Computed values

crystal & space group & method & remark & result & observed \\
\hline
LiTaO$_{3}$ (lithium metatantalate) & Pnma, orthorhombic & r²SCAN & - & shear modulus 77.1 GPa; Young's modulus E 179 GPa & LiTaO3 (R3c): Young's modulus 200 GPa (approximate value); LiTaO3 (trigonal, R3c): shear modulus 92.02 GPa (298 K, Hill average of single-crystal elastic constants) \\
CaBeS2 & I-42d & r²SCANh & - & average volume per atom 18.9 Å^3/atom & - \\
HfTi$_{2}$O & Cmmm, orthorhombic & r²SCAN & - & bulk elastic modulus 161 GPa & - \\
CuSnF$_{8}$ & Cmmm, orthorhombic & optB86b-vdW & - & average volume per atom 14.5 Å^3/atom & - \\
NaFe2O3 & P21 & r²SCAN+U & the magnetic order is undecided & maximum atomic magnetic moment μ$_{max}$ 3.90 Bohr magnetons; J$_{s}$ 0.18 T; energetic preference for ferromagnetism over the lowest-lying alternative ordering -50 meV per magnetic atom & - \\
Li5Cr3O8 & C2 & r²SCAN & - & net spin moment 0.44 μB/atom & - \\
CaMgS2 & P63mc & r²SCANh & - & net spin moment 0.00 μB/atom & - \\
AgYTe2 & P-421m & HSE & - & average volume per atom 29.9 Å^3/atom & - \\
ordered Ba$_{0.5}$Ca$_{0.5}$S & R$\bar{3}$m, rhombohedral & r²SCAN+rVV10 & - & average volume per atom 27.5 Å^3/atom & - \\
WTeO$_{5}$ & Pc, monoclinic & r²SCAN & - & formation enthalpy -1.66 eV per atom & - \\
Al$_{3}$VO$_{6}$ & R3, rhombohedral & GGA-PBE & - & shear modulus 98 GPa; Young's modulus E 256 GPa & - \\
Fe6ZnGe6 & P6/mmm & r²SCAN & - & D$_{calc}$ 7.69 g cm⁻³; E$_{hull}$ (compound itself excluded from the hull) 96 meV atom⁻¹; atomisation energy per atom 4.01 eV per atom; DOS at the Fermi level 0.35 per eV per atom & - \\